Calculated properties

We ran PET-MAD-S 1.6 (machine-learned potential) on Sc6Se2S3 (space group C2/m) and found that its bulk modulus B is 85 GPa. We ran PET-OMat-S (machine-learned potential) on CoPt₃Cu₂ (space group No. 25) and found that its bulk modulus B is 190 GPa. We ran N12 on AuPO₄ (space group No. 15) (remark: doubtful: it relaxed to a cell whose proportions differ from the given one's by over 8%) and found that its bulk modulus B is 28 GPa. When Ag₂CuSbSe₄ (space group No. 121) is calculated with GGA-PBEsol, the bulk modulus B is 60 GPa. We ran PET-OMat-S (machine-learned potential) on Ru₄Co (space group No. 166) and found that its bulk modulus B is 255 GPa. When Ca₂MgTeS₂ (space group No. 71) is calculated with SevenNet-0 (machine-learned potential), the bulk modulus B is 50 GPa. When Hf₆FeAs₂ (space group No. 189) is calculated with GGA-PBEsol, the bulk modulus B is 147 GPa. When La₃Rh₂CuIn₃ (space group No. 189) is calculated with PET-OMAD-S (machine-learned potential), the bulk modulus B is 76 GPa. We ran PET-OMat-S (machine-learned potential) on Y3GeTe2 (space group Immm) and found that its bulk modulus B is 59 GPa. We ran GGA-PBEsol on LuScPd2 (space group Immm) and found that its bulk modulus B is 118 GPa. We ran optPBE-vdW on SrAgIn₂ (space group No. 166) and found that its bulk modulus B is 36 GPa. When BaIrPtS₄O₂ (space group No. 5) is calculated with SevenNet-0 (machine-learned potential), the bulk modulus B is 38 GPa. When CoNi4Al3 (space group Cmmm) is calculated with SevenNet-0 (machine-learned potential), the bulk modulus B is 164 GPa. When LaCe₂Sn₃Bi₆ (space group No. 12) is calculated with r2SCAN meta-GGA, the bulk modulus B is 57 GPa. When NbRhPt₃ (space group No. 63) is calculated with PET-OMat-S (machine-learned potential), the bulk modulus B is 243 GPa. When ordered NiSe₀.₅S₁.₅ (space group No. 164) is calculated with rVV10, the bulk modulus B is 63 GPa. We ran GGA-PBEsol on HgIn₄P₄S (space group No. 160) and found that its bulk modulus B is 65 GPa. We ran GGA-PBEsol on Sc₃AgIn₂ (space group No. 164) and found that its bulk modulus B is 81 GPa. We ran SevenNet-l3i5 (machine-learned potential) on MgHg₂ZnS₄ (space group No. 160) and found that its bulk modulus B is 52 GPa. We ran MACE-MPA-0 (machine-learned potential) on BaPbTiNbO₆ (space group No. 139) and found that its bulk modulus B is 159 GPa. We ran SevenNet-0 (machine-learned potential) on TaNi5 (space group P2/m) and found that its bulk modulus B is 225 GPa. When TiRhAs (space group No. 216) is calculated with PET-OMAD-S (machine-learned potential), the bulk modulus B is 175 GPa. When Cd₂PbGeP₄ (space group No. 82) is calculated with GGA-PBEsol, the bulk modulus B is 66 GPa. When Pu₂ZnGa₃ (space group No. 166) is calculated with PET-OMat-S (machine-learned potential), the bulk modulus B is 67 GPa.